Simulation summary

Formula	Space group	System	Method	Remark	Result
tetragonal Sc2MnGe2(100) surface	P4/mbm, tetragonal	9.8 Å thick layer	r2SCAN+rVV10	not the ground state	calculated band gap 0.00 eV
monoclinic W5Mo7	C2/m, monoclinic	-	r2SCAN	-	lattice constant a 13.37 Å; lattice constant b 3.153 Å; lattice constant c 8.956 Å